First-principles data

| formula | space group | theory | remark | formation energy referenced to the P-3m1 phases of ScCuSe2 and ScAgSe2 [meV atom⁻¹] |
|---|---|---|---|---|
| Sc3Cu2AgSe6 | P-31m, No. 162 | r²SCAN | doubtful: the cell and its end members may not have kept one structure | 18.55 |
| Sc3CuAg2Se6 | P-31m, No. 162 | MACE-MPA-0 (machine-learned potential) | doubtful: the cell and its end members may not have kept one structure | 14.94 |